{"formula": "Si(100)-(2×1), with one H on each dimer atom", "case": "etch step (*Si)2(*SiH)SiH + H2O(g) → (*Si)2SiH(OH) + *SiH2 (H2O breaking the Si-Si dimer bond), 1.18 nm² cell", "xc": "RPBE//r²SCAN+rVV10", "remark": "not checked against measurements", "adsorption energy before reaction (negative if bound) [eV]": 0.11, "reaction energy (from the separated reactants to the product) [eV]": -0.24, "reaction energy (from the separated reactants to the product, at the best site found) [eV]": -0.30}